monoclinic HfO2 in P21/c, interstitial N, net spin 0 μB at charge -1 and 1 μB at charge -2
functional: DD-r2SCAN
remark: a lower electronic state was found; one charge is never the lowest (negative U); such values missed their lab check
vertical photoionization energy (electron release from charge -2): 4.90 eV

baddeleyite (zirconium(IV) oxide), Os substituting for Zr, spin state with total moment 1 μB for defect charge -3 and 0 μB for defect charge -4, metastable form of the defect at charge -4
functional: r2SCAN meta-GGA
remark: one charge is never the lowest (negative U); it has rearranged away from the named sites; one charge would lose its carrier to a band; such energies were too low in their lab check
vertical photoionization energy (electron release from charge -4): 0.64 eV

monoclinic hafnium zirconate in Pc, O monovacancy, O position, neighbour shell 2 Hf + 2 Zr averaging 2.19 Å, spin moment 0 μB at q = 0, 1 μB at q = -1, metastable at q = 0
functional: r2SCAN meta-GGA
remark: such energies were too low in their lab check
vertical photoionization energy (electron release from charge -1): 1.01 eV

zinc-blende SiGe, Ga–vacancy complex (Ga_Si–V_Si), atomically ordered alloy, net magnetization 1 μB/cell (q = -2), 0 μB/cell (q = -3)
functional: DD-r2SCAN
remark: the same atoms are lower as another defect; the pair isn't bound at some charges; such values missed their lab check
vertical photoionization energy (electron release from charge -3): 0.19 eV
vertical emission energy if radiative (hole capture at charge -3): 0.91 eV

sapphire (aluminum(III) oxide), Hf substituting for Al, spin-polarized, total moment 1 μB at charge state 0 and 0 μB at charge state -1
functional: HSE06 hybrid DFT
remark: such energies were too low in their lab check
vertical photoionization energy (electron release from charge -1): 3.16 eV
vertical emission energy if radiative (hole capture at charge -1): 4.96 eV

wurtzite GaN in P63mc, F on N's site, net spin 0 μB at charge +2 and 1 μB at charge +1
functional: r2SCAN meta-GGA
remark: one charge is never the lowest (negative U); such energies were too low in their lab check
vertical photoionization energy (electron release from charge +1): 1.25 eV
vertical emission energy if radiative (hole capture at charge +1): 1.12 eV

monoclinic indium gallium zinc oxide in P2/m, Hf–vacancy complex (Hf_In–V_O), ordered cations, In site: 6 O, ⟨d⟩ = 2.19 Å, O site: 1 Ga + 3 In, ⟨d⟩ = 2.15 Å, M = 0 μB (q = +3) and 1 μB (q = +2)
functional: HISS
remark: one charge is never the lowest (negative U); the pair isn't bound at some charges; such values missed their lab check
vertical photoionization energy (electron release from charge +2): 1.85 eV
vertical emission energy if radiative (hole capture at charge +2): 2.19 eV

hexagonal La2O3 in P-3m1, Mn on La's site, net spin 2 μB at charge +4 and 1 μB at charge +3
functional: DD-r2SCAN
remark: the spin is unsure; may be a broken-symmetry spin state; the host also self-traps holes; such values missed their lab check
vertical photoionization energy (hole release from charge +4): 2.14 eV